DFT results

* SrHfO3-based perovskite alloy with 1 In on the Hf sublattice and 1 F on the O sublattice per 8 formula units, lowest arrangement found, stress-free, space group P1: r²SCAN+rVV10 (remark: not checked against measurements) effective coordination number of Hf 6, largest displacement of Hf from its ideal site 0.11 Å, mean bond length of In 2.131 Å, shortest bond of In 2.093 Å, effective coordination number of In 5.9, largest displacement of In from its ideal site 0.09 Å
* nitrogen-doped Hf0.5Zr0.5O2, monoclinic P21/c polymorph, 3.12% anion-site substitution, 1.56% of O sites vacant as compensation, clamped to the polar phase's (111) plane at 0% biaxial strain, in its own lowest orientation, one quasi-random Hf16Zr16O61N2 cell: r²SCAN+rVV10 (remark: the monoclinic phase is strongly distorted) effective coordination number of Hf 6.2, mean bond length of Hf 2.119 Å, effective coordination number of Zr 6.2, mean bond length of Zr 2.132 Å, effective coordination number of O 3.2, mean bond length of O 2.127 Å
* orthorhombic antipolar polymorph of Hf0.5Zr0.5O2 with Pbca symmetry, clamped to the polar phase's (011) plane at +3% biaxial strain, in its own lowest orientation, one quasi-random Hf16Zr16O64 cell: r²SCAN+rVV10 effective coordination number of Hf 6.8, mean bond length of Hf 2.159 Å, effective coordination number of Zr 6.8, mean bond length of Zr 2.170 Å, effective coordination number of O 3.4, mean bond length of O 2.163 Å
* non-polar orthorhombic (Pbcn) Hf0.5Zr0.5O2 with Se on 6.25% of the anion sites, stress-free, one quasi-random Hf16Zr16O60Se4 cell: r²SCAN+rVV10 effective coordination number of Hf 5.5, mean bond length of Hf 2.090 Å, effective coordination number of Zr 5.4, mean bond length of Zr 2.110 Å, effective coordination number of O 2.9, mean bond length of O 2.098 Å
* zinc blende Al0.75Sc0.25N co-doped with 8.33% Ca and 8.33% Hf on the cation sites, stress-free, one quasi-random Al28Sc12Hf4Ca4N48 cell: r²SCAN+rVV10 effective coordination number of Hf 3.9, mean bond length of Hf 2.045 Å, effective coordination number of N 3.7, mean bond length of N 1.969 Å